Calculated properties

compound, space group, system, functional, result
WSSe, -, "neutral S vacancy in a sheet, 36-atom cell, from the pure elements", SevenNet-l3i5 (machine-learned potential), defect formation energy 2.59 eV
CoCu2Ti (110), P4mm, d_slab = 8.6 Å, r²SCAN, density of states within about 0.2 eV of the Fermi energy 0.468 states/eV per atom